crystal	symmetry	system	theory	result	experimental value
magnesium sulfate	I4_1/amd	-	r2SCAN meta-GGA	crystal density 3.27 g/cm^3; cohesive energy 4.72 eV per atom	MgSO4 (orthorhombic, Cmcm): density = 2.96 g/cm³; MgSO4 (phase not stated): cohesive energy = 2708.1 kJ/mol (298.15 K, atomisation enthalpy at 298 K)
intermetallic LaPt	Cmcm	-	DFT (PBE)	crystal density 10.84 g/cm^3; energy relative to the most stable decomposition products -91 meV atom⁻¹; cohesive energy 6.05 eV per atom; electronic density of states at the Fermi level N(EF) 0.73 per eV per atom	-
intermetallic V2RuOs	Fm-3m	-	r2SCAN meta-GGA	crystal density 12.05 g/cm^3; cohesive energy 6.27 eV per atom; electronic density of states at the Fermi level N(EF) 0.90 per eV per atom	-
KFe2OF5	P4/mmm	-	r2SCAN+U	crystal density 3.58 g/cm^3	-
gadolinium niobium nitride (Gd3Nb2N6)	I4/mmm	-	r2SCAN meta-GGA	crystal density 7.99 g/cm^3; cohesive energy 6.37 eV per atom; electronic density of states at the Fermi level N(EF) 0.13 per eV per atom	-
Cs2AgFeBr6	Fm-3m	-	r2SCAN+U	crystal density 4.76 g/cm^3; energy relative to the most stable decomposition products 9 meV atom⁻¹	-
lithium vanadium tungsten chloride (LiVWCl6)	R3	-	r2SCAN+U	crystal density 3.91 g/cm^3; energy relative to the most stable decomposition products 53 meV atom⁻¹	-
Cu3Co2V2O10	P-3m1	-	r2SCAN meta-GGA	crystal density 3.25 g/cm^3; energy relative to the most stable decomposition products 67 meV atom⁻¹; cohesive energy 5.04 eV per atom	-
intermetallic MgMnCd2	Fm-3m	-	r2SCAN meta-GGA	crystal density 6.62 g/cm^3; cohesive energy 1.79 eV per atom; electronic density of states at the Fermi level N(EF) 0.304 per eV per atom	-
strontium copper oxide (Sr2Cu3O5)	Immm	-	r2SCAN meta-GGA	crystal density 5.99 g/cm^3; energy relative to the most stable decomposition products 46 meV atom⁻¹; cohesive energy 4.61 eV per atom	-
half-Heusler TaCoSb	-	-	DFT (PBE)	crystal density 11.30 g/cm^3; energy relative to the most stable decomposition products 111 meV atom⁻¹; cohesive energy 5.40 eV per atom; electronic density of states at the Fermi level N(EF) 1.07 per eV per atom	-
ruthenium osmium telluride (RuOsTe4)	P2/m	-	r2SCAN meta-GGA	crystal density 9.58 g/cm^3; energy relative to the most stable decomposition products 0 meV atom⁻¹; cohesive energy 4.18 eV per atom	-
Tl2TeO6	P312	-	r2SCAN meta-GGA	crystal density 8.68 g/cm^3; cohesive energy 3.47 eV per atom; electronic density of states at the Fermi level N(EF) 0.025 per eV per atom	-
titanium iron antimonide (Ti6FeSb2)	Fm-3m	-	DFT (PBE)	crystal density 6.08 g/cm^3; energy relative to the most stable decomposition products 202 meV atom⁻¹; cohesive energy 4.88 eV per atom; electronic density of states at the Fermi level N(EF) 0.92 per eV per atom	-
Na4Ge2Te5	P-1	-	r2SCAN+rVV10	crystal density 4.33 g/cm^3; energy relative to the most stable decomposition products -25 meV atom⁻¹; cohesive energy 2.99 eV per atom	-
europium beryllium fluoride (EuBeF4)	I4_1/a	-	r2SCAN meta-GGA	crystal density 5.32 g/cm^3; energy relative to the most stable decomposition products 7 meV atom⁻¹; cohesive energy 5.42 eV per atom	-
aluminum chromium oxide (Al3CrO6)	P-1	-	r2SCAN+U	crystal density 4.31 g/cm^3; energy relative to the most stable decomposition products 14 meV atom⁻¹	-
manganese molybdenum nitride (MnMoN2)	Pca2_1	-	r2SCAN meta-GGA	crystal density 7.02 g/cm^3; energy relative to the most stable decomposition products 43 meV atom⁻¹; cohesive energy 5.21 eV per atom	-
iron nickel arsenide (FeNiAs2)	Pmc2_1	no spin	r2SCAN meta-GGA	crystal density 8.18 g/cm^3; cohesive energy 3.88 eV per atom; electronic density of states at the Fermi level N(EF) 0.61 per eV per atom	-
Fe4Sb3S5	P1	-	DFT (PBE)	crystal density 6.40 g/cm^3; energy relative to the most stable decomposition products 69 meV atom⁻¹; cohesive energy 3.92 eV per atom; electronic density of states at the Fermi level N(EF) 0.52 per eV per atom	-
palladium(II) chloride	C2/m	-	rev-vdW-DF2	crystal density 4.17 g/cm^3	PdCl2 (rhombic, Pnnm): density = 4 g/cm³
La5As3Te	P6_3/mcm	-	r2SCAN meta-GGA	crystal density 6.69 g/cm^3; energy relative to the most stable decomposition products 271 meV atom⁻¹; cohesive energy 4.80 eV per atom; electronic density of states at the Fermi level N(EF) 0.81 per eV per atom	-
CsCr2NS2	P4/mmm	-	DFT (PBE)	crystal density 4.57 g/cm^3; energy relative to the most stable decomposition products 43 meV atom⁻¹; cohesive energy 4.12 eV per atom; electronic density of states at the Fermi level N(EF) 0.38 per eV per atom	-
Eu2Y3P4	R-3m	-	r2SCAN meta-GGA	crystal density 4.88 g/cm^3; energy relative to the most stable decomposition products 30 meV atom⁻¹; cohesive energy 4.96 eV per atom; electronic density of states at the Fermi level N(EF) 0.52 per eV per atom	-